TiNbO₄ (space group I4̄m2) by EV93 → electron spin polarization in an energy window around EF 81.11 %, maximum site-projected spin moment 0.499 Bohr magnetons
CdPt₄PdSb (space group P4/mmm) by SCAN → density of states within about 0.2 eV of the Fermi energy 0.370 states/eV per atom
HfSiC2 (space group P63mc) by PET-OMat-S (machine-learned potential) → G_VRH 56.63 GPa, Young's modulus (Voigt–Reuss–Hill average) 151.9 GPa, elastic stiffness c11 265.1 GPa, elastic stiffness c12 104.6 GPa, elastic stiffness c13 90.21 GPa, elastic stiffness c33 344.8 GPa
HfGe₂ (space group I4/mmm) by WC → calculated band gap Eg 0.0 eV [expt.: HfGe2 (Cmcm): band gap = 0 eV (a metal, no gap)]
LiTiCoSn (space group F-43m) by DFT (LDA) → lowest optical-branch frequency at the BZ center (negative for an imaginary mode) 215.3 cm-1
Sn5C4O (space group R-3m) by DFT (r2SCAN) → density of states within about 0.2 eV of the Fermi energy 0.182 states/eV per atom, elastic stiffness c11 279.5 GPa, elastic stiffness c12 81.82 GPa, elastic stiffness c13 54.87 GPa, elastic stiffness c33 282.0 GPa, elastic stiffness c44 18.75 GPa
TlInSe (space group C2/m) by OFR2 (remark: doubtful: it includes the strain energy of another functional's geometry) → enthalpy of formation -0.4 eV/atom
KIrTe2 (space group P-3m1) by RPA@r2SCAN → enthalpy of formation -0.6 eV/atom
NaCdAsO4 (space group I-4), on the lattice of NaZnAsO4 by DFT (r2SCAN) (remark: doubtful) → directionally averaged hole effective mass (harmonic mean) 2.535 m₀
Mn₂CoSi (space group F4̄3m) by DFT (LDA) → cell volume per atom 10 Å³/atom
Mo3Ga2 (space group P4/mbm), on the lattice of Mo3Al2 by SOGGA11 → spectral reflectance at 589 nm 50.77 %, 589 nm refractive index 4.164, 589 nm extinction coefficient 2.676, 193 nm refractive index 1.593, 193 nm extinction coefficient 1.553
In₂Ti₂O₇ (space group C2/m) by HSE06+BSE → ground-state direct-exciton binding energy 0.608 eV, E_opt (first bright exciton) 4.276 eV, index of refraction at 589 nm (excitons included) 2.161